According to r2SCAN+rVV10, a surface O atom (bonded to 2 Hf, and to Hf of the adsorbate; 0.6 Å below the adsorbate-free surface's top heavy atom) beside the adsorbed product of the step O-H* + O-Hf(OH)3* → (O)2Hf(OH)2* + H2O (earlier: HfCl4 binds at O-H and loses Cl as HCl, then H2O replaces the grafted group's Cl with OH, releasing HCl (three times)) on hydroxylated (-111) surface of monoclinic HfO₂ with 2.3 terminal and 2.3 bridging OH groups per nm² (coverage 0.76 per nm²) (remark: the product may have lower forms) has a smallest bonded O–Hf distance of 2.07 Å, a longest O-Hf bond distance of 2.26 Å and an O(surface)-Hf(adsorbate) bond distance of 1.93 Å.